| Formula | System | Functional | Remark | s-orbital spin population in the atom's PAW sphere [electrons] | p component of the local spin magnetization in the PAW sphere [electrons] | nd↑ − nd↓ in the atom's PAW sphere [electrons] |
|---|---|---|---|---|---|---|
| InGaZnO4 (amorphous) | Zn atom (neighbours O at 1.92 and 2.00 Å; H at 1.62 and 1.67 Å; nearest metal Ga at 3.01 Å; 1.62 Å from the defect) at an O vacancy holding two H (charge +1; as two H on metals; the missing O was bonded to 1 Ga and 2 Zn; nearest metals Zn at 1.7 Å, Zn at 2.6 Å, Ga at 3.5 Å, Zn at 3.5 Å and Zn at 3.5 Å) | HSE06 on r2SCAN geometries | a learned potential made the glass; this form is never the stable one in HSE06 | -0.018 | 0.049 | 0.049 |